First-principles data

Formula	Symmetry	Functional	Assured hole DOS mass m$_{dh}$ calculated with the HSE06 hybrid functional [m_e]
BaAs2P	C2/m	HSE06	1.05